bare Rh(111), intact adsorbed NH3, coverage 1.01 per nm²
functional: r2SCAN on r2SCAN+rVV10 geometries
WF after adsorption: 4.14 eV

Ru(0001) slab with an ordered (2×2) overlayer of O adatoms in threefold hcp positions (¼ monolayer), intact adsorbed Al(NMe2)3, coverage 0.99 per nm²
functional: r2SCAN on r2SCAN+rVV10 geometries
WF after adsorption: 4.12 eV

pristine NiSi(010) in the Pnma setting with b as the smallest lattice parameter, reacted SiF4 (split into F3Si (on Si) and F (on Si)), coverage 0.89 per nm²
functional: r2SCAN on r2SCAN+rVV10 geometries
remark: the thin slab distorts; the surface is metastable, as it has a lower form; other products may be lower
WF after adsorption: 5.34 eV

Si-terminated bare CoSi2(111) surface (outermost trilayer Si-Co-Si), reacted ZnEt2 (split into C2H5Zn (on Co and Si) and C2H5 (on Si)), coverage 0.91 per nm²
functional: r2SCAN on r2SCAN+rVV10 geometries
remark: other products may be lower
WF after adsorption: 4.96 eV

Mo(110) surface with a 1/2 ML (2×1) oxygen overlayer in threefold sites, intact adsorbed tBuCOOH, coverage 0.89 per nm²
functional: r2SCAN on r2SCAN+rVV10 geometries
WF after adsorption: 4.17 eV

uncovered (111) face of copper, intact adsorbed MoF6, coverage 1.14 per nm²
functional: r2SCAN on r2SCAN+rVV10 geometries
WF after adsorption: 5.91 eV

Ir(111) with a quarter monolayer of O adsorbed at fcc hollows in a (2×2) pattern, intact adsorbed EtOH, coverage 0.98 per nm²
functional: r2SCAN on r2SCAN+rVV10 geometries
WF after adsorption: 4.79 eV

bare NiAl(110), reacted Br2 (split into 2 × Br (on Al and Ni)), coverage 1.08 per nm²
functional: r2SCAN on r2SCAN+rVV10 geometries
remark: other products may be lower
WF after adsorption: 4.61 eV

uncovered (110) face of tungsten, intact adsorbed tricarbonyl(2,3-dimethylbutadiene)ruthenium, coverage 0.88 per nm²
functional: r2SCAN on r2SCAN+rVV10 geometries
remark: at best metastable, as a reacted form is lower
WF after adsorption: 4.03 eV

pristine C54 TiSi2(001), intact adsorbed CoCp(CO)2, coverage 0.64 per nm²
functional: r2SCAN on r2SCAN+rVV10 geometries
remark: the thin slab distorts; the surface is metastable, as it has a lower form; at best metastable, as a reacted form is lower; a bond of the surface opens
WF after adsorption: 3.67 eV

clean TiN(100) surface, intact adsorbed MoF6, coverage 0.86 per nm²
functional: r2SCAN on r2SCAN+rVV10 geometries
WF after adsorption: 5.09 eV

bare RuAl(110), reacted SiH3(NiPr2) (split into C6H15NSi (on Al and Ru) and 2 × H (on Ru)), coverage 1.00 per nm²
functional: r2SCAN on r2SCAN+rVV10 geometries
remark: other products may be lower
WF after adsorption: 3.70 eV